Simulation summary

Q: What does r2SCAN+rVV10 give for YSbS3 in P21/m (at T = 600 K)?
A: The phonon frequency below which 50% of the heat is carried is 47 cm⁻¹ and the phonon frequency below which 90% of the heat is carried is 144 cm⁻¹.

Q: What does r2SCAN+rVV10 give for TeSe5 in C2 (at T = 600 K)?
A: The phonon frequency below which 50% of the heat is carried is 33 cm⁻¹ and the phonon frequency below which 90% of the heat is carried is 86 cm⁻¹.

Task: estimate the r2SCAN+rVV10 result for Ba2MgSnS5 in Cmc21 (at T = 300 K).
Answer: phonon frequency below which 50% of the heat is carried 40 cm⁻¹ and phonon frequency below which 90% of the heat is carried 148 cm⁻¹

Q: What does DFT-r2SCAN give for Zn2BeO3 in Imm2 (at T = 300 K)?
A: The phonon frequency below which 50% of the heat is carried is 83 cm⁻¹ and the phonon frequency below which 90% of the heat is carried is 184 cm⁻¹.

Task: estimate the DFT-r2SCAN result for Nb4N5 in I4/m (at T = 600 K).
Answer: phonon frequency below which 50% of the heat is carried 94 cm⁻¹ and phonon frequency below which 90% of the heat is carried 210 cm⁻¹

Task: estimate the DFT-r2SCAN result for Mo9Se11 in P63/m (at T = 300 K).
Answer: phonon frequency below which 50% of the heat is carried 26 cm⁻¹ and phonon frequency below which 90% of the heat is carried 47 cm⁻¹

Q: What does r2SCAN+rVV10 give for CoS in C2/m (at T = 300 K)?
A: The phonon frequency below which 50% of the heat is carried is 58 cm⁻¹ and the phonon frequency below which 90% of the heat is carried is 118 cm⁻¹.

Task: estimate the r2SCAN+U result for Zn2Ni3O8 in C2/m (at 300 K).
Answer: phonon frequency below which 50% of the heat is carried 69 cm⁻¹ and phonon frequency below which 90% of the heat is carried 221 cm⁻¹

Q: What does DFT-r2SCAN give for Sr6Fe(CN2)2N3 in P21212 (at T = 300 K)?
A: The phonon frequency below which 50% of the heat is carried is 49 cm⁻¹ and the phonon frequency below which 90% of the heat is carried is 155 cm⁻¹.

Q: What does r2SCAN+U give for SrMn3(P2O7)2 in P21/c (at T = 300 K)?
A: The phonon frequency below which 50% of the heat is carried is 58 cm⁻¹ and the phonon frequency below which 90% of the heat is carried is 160 cm⁻¹.

Q: What does DFT-r2SCAN give for Cu2CdGeTe2S2 in C2 (at T = 300 K)?
A: The phonon frequency below which 50% of the heat is carried is 28 cm⁻¹ and the phonon frequency below which 90% of the heat is carried is 57 cm⁻¹.

Task: estimate the r2SCAN+rVV10 result for Y2SeS2 in Immm (at T = 300 K).
Answer: phonon frequency below which 50% of the heat is carried 62 cm⁻¹ and phonon frequency below which 90% of the heat is carried 154 cm⁻¹